First-principles data

crystal  case  functional  remark  infrared intensity (per cell, field normal to the surface) [km/mol]
OH-terminated amorphous SiO2 (4.1 OH nm⁻²)  band of the Si-O stretch of OH bonded to Si (mixed with the Si-O stretch of O bonded to Hf and Si; motion of the slab's own bonds; 2 modes per cell) at the reacting site after the step O-H* + O-Hf(C5H5)(NMe2)2* → (O)2Hf(C5H5)(NMe2)* + HNMe2 (earlier: HfCp(NMe2)3 binds at O-H and loses NMe2 as HNMe2), cell covering 1.5 square nanometres  r2SCAN+rVV10  not checked against measurements; one small patch, and a learned potential made the glass; the product may have lower forms  4.7
Si(110)–H surface  band of the Si-H stretch of SiH bonded to Ge and two Si (2 modes per cell) at the reacting site before the step H* + H* → H2(g) (at two bonded surface atoms (Si-H and Ge-H)), cell covering 1.3 square nanometres  DFT (PBEsol)  not checked against measurements  17